Calculated properties

HSE06 on r²SCAN geometries run on amorphous InGaZnO₄, Ga atom (bonded to 4 O; 2.82 Å from the defect) at interstitial H (charge +1; as a hydroxyl; nearest metals Ga at 2.4 Å, Ga at 2.7 Å, Zn at 2.7 Å, Ga at 2.8 Å and Ga at 3.2 Å) (remark: such values missed their lab check; a learned potential made the glass; includes a lasting rearrangement of the glass) finished: quadrupole coupling C_Q of ⁷¹Ga = 22.5 MHz